1. amorphous GeS2, reaction S-S + HBr → S-Br + H-S of one molecule with one S-S bond, at one 2.05 Å bond picked for a low transition state, with the attacked S bonded to 1 S and 1 Ge, and the leaving S to 1 S and 1 Ge at an angle of 101° to the bond: r2SCAN on r2SCAN+rVV10 geometries (remark: barely checked against measurements; a learned potential made the glass; other bonds change too; probably about 0.2 eV too low, to judge by coupled cluster on molecules; the highest of 2 saddles) transition-state energy (relative to the free gas and the empty glass) 0.90 eV, activation barrier (from the molecule's lowest state beside the bond) 1.06 eV
2. one F atom on free-standing monolayer h-BN with a Stone–Wales defect, relaxed defect asymmetric between its two sides, one designated the upper: transition-state theory on RPBE-D3(0) on r2SCAN+rVV10 geometries (remark: not checked against measurements; bonds of the sheet break open; the atom heals the defect; rough, by a factor of ten or more; no tunnelling) log10 of the rate of crossing the barrier through the sheet in s⁻¹ (from where it lands from above, 25 °C) -49.3, log10 of the rate of crossing the barrier through the sheet in s⁻¹ (from where it lands from above, 400 °C) -14.9
3. hydroxylated wurtzite ZnO(0001), with 5.6 bridging OH per nm², surface O atom (bonded to Zn, and to Si of the adsorbate; accepting an H bond from O; 0.7 Å above the adsorbate-free surface's top heavy atom) beside reacted Si2Cl6 (split into Cl5Si2 (on O) and Cl (on Zn)), coverage 0.92 per nm²: r2SCAN ΔSCF on r2SCAN+rVV10 geometries (remark: its lab check passed, but had no case like this; the slab has an unscreened polarization field; the slab's own field lowers the top's lines by roughly 0.2 eV against the substrate's; other products may be lower) core-level O 1s binding energy (from the vacuum level of the adsorbate-free surface, calibrated to one measured line) 534.18 eV, core-level O 1s binding-energy shift (relative to the substrate's own line) 0.90 eV, initial-state part of the O 1s shift (relative to the substrate's own line) 0.16 eV
4. gaseous P(OH)(OiPr)2, name: hydroxydiisopropoxyphosphine: binary-encounter-Bethe (BEB) theory on G0W0 levels//ωB97X-D3(BJ) (remark: this method missed its lab check) peak total electron-impact ionization cross section 25.7 Å²
5. aqueous cleavage of the B-O bond of B(OH)F-OSi(OH)3 (a cluster model of borosilicate glass) by HF2⁻ with NH4⁺, 3 extra explicit H2O, [preassociated etchant] = 1 M, associative mechanism: r2SCAN-D4/SMD//B3LYP-D4 (remark: this method missed its lab check; no saddle was found, so a constrained structure stands in for it) Gibbs energy of the third transition state relative to the separated reactants (B-O breaks, 25 °C) 20.3 kJ/mol
6. second transition state in the aqueous cleavage of the B-O bond of BF2-OSi(OH)3 (a cluster model of borosilicate glass) by HF2⁻ with NH4⁺, 3 further explicit waters, etchant at 1 mol/L, its parts already together, associative path; at this point: H transfer: ωB97M-V/SMD//B3LYP-D4 B-O Wiberg bond order (bond to the leaving group) 0.58, intrinsic atomic orbital charge on the central B 1.10 e, intrinsic atomic orbital charge on the leaving O -0.73 e
7. aqueous-phase deprotonation reaction [Co(C2H3O2)(H2O)5]²⁺ → [Co(C2H3O2)(OH)(H2O)4]⁺ + H⁺, ligand, in any protonation state: acetate: LC-ωPBE-D3(BJ)/SMD//B3LYP-D4 with no outer waters and a literature proton hydration energy (remark: the same calculation in ωB97M-V/SMD missed its lab check; the method's mean absolute error on like measurements is 4.1 log units) pKa at 25 °C -0.4
8. alpha-aluminum(III) oxide, C_O defect, overall spin moment 0 μB when the defect charge is +6, 1 μB when it is +5, metastable arrangement when it is +5: r2SCAN meta-GGA (remark: it has rearranged away from the named sites; one charge is never the lowest (negative U); the same atoms are lower as another defect; an unsure charge correction; such values missed their lab check) emission width at 0 K (electron capture at charge +6) 0.72 eV
9. Cu diffusion in the fcc Ir matrix, away from grain boundaries: r2SCAN meta-GGA (remark: this method missed its lab check) migration barrier of the pair of substitutional Cu and a vacancy on Ir sites 2.36 eV
10. indium gallium zinc oxide [P2/m, monoclinic], Sn_Ga–Vac_Ga, ordered cations, spin moment of 2 μB in the 0 charge state and 1 μB in the -1 charge state: DD-r2SCAN (remark: one charge is never the lowest (negative U); the spin is unsure; such values missed their lab check) relaxation energy (charge 0, from the geometry of charge -1) 1.04 eV, Huang Rhys factor (charge 0, from the geometry of charge -1) 36, effective phonon energy (charge 0, along the 0/-1 configuration coordinate) 24 meV, relaxation energy (charge -1, from the geometry of charge 0) 1.35 eV, Huang Rhys factor (charge -1, from the geometry of charge 0) 41, effective phonon energy (charge -1, along the 0/-1 configuration coordinate) 29 meV
11. decomposition of SiH3Cl* into SiH3* and Cl* over Si-terminated C54 TiSi2(111) with CH3 preadsorbed at 10.3 × 10¹⁴ cm⁻², surface cell area 1.36 nm²: harmonic transition-state theory on r2SCAN+rVV10//rev-vdW-DF2 (remark: the same calculation in rev-vdW-DF2 missed its lab check on clean surfaces' barriers; the layer has a lower arrangement that the search missed; the surface itself rearranges; counts from the reactant's rearranged layer; the top may be too high, as its layer is in a higher form than the reactant's; may include a further rebuilding of the surface; the barrier may be too low, as DFT didn't follow the whole path) log10 of the reaction probability per collision from the gas (300 °C, if the layer doesn't block it) -23.3
12. outward diffusion of C at the Al-terminated θ-CuAl2(001) surface, 1.4 C atoms/nm², from its most stable site 2.15 to 5 Å deep to that up to 2.15 Å deep: BEEF-vdW on rescaled rev-vdW-DF2 geometries (remark: not checked against measurements) overall barrier (without zero-point energy) 0.53 eV
13. gas-phase reaction GeCl3F + HF → GeCl2F2 + HCl: ωB97X-D3(BJ) activation entropy at 298 K and 1 bar (from separated reactants, singlet path) -142.0 J/(mol K), zero-point contribution to the activation enthalpy (from separated reactants, singlet path) -1.4 kJ/mol
14. m-hafnium(IV) oxide, W_Hf–O_i, charge -1, spin 1/2, about C1 symmetry, nucleus: Hf with 8 O at 2.06 to 2.44 Å, 3.4 Å from the atom with the most spin: HSE06 hybrid DFT (remark: hardly checked against measurements for such a metal; the isotropic part lacks core polarization) isotropic ¹⁷⁷Hf hyperfine coupling a 25.8 MHz, axial ¹⁷⁷Hf hyperfine coupling b (A∥ = a + 2b) 0.63 MHz
15. aqueous-phase breaking of the Si–O bond in SiF-O by H3PO4 at a corner of the triangular prism Si6O9, on the edge linking its two triangles, the remaining corners H-terminated, as a cluster model of SiO2, microsolvated by 3 extra waters, 1 mol/L etchant, associative route: LC-ωPBE-D3(BJ)/SMD//B3LYP-D4 (remark: this method missed its lab check; the change with temperature is unreliable; the vibrations don't confirm a saddle) log10 of the Eyring rate per bond in s⁻¹ (80 °C, 1 mol/L of etchant) 1.4, log10 of the Eyring rate per bond in s⁻¹ (160 °C, 1 mol/L of etchant) 1.5
16. zinc-blende InP [F-43m], Li on In's site, charge -2, Td symmetry, local vibrational mode: the 3rd highest of 3, 3-fold degenerate, in a phonon gap: PBEsol at r2SCAN's lattice (remark: its lab check passed, but had no case like this) harmonic wavenumber (64-site cell, one k-point) 222 cm-1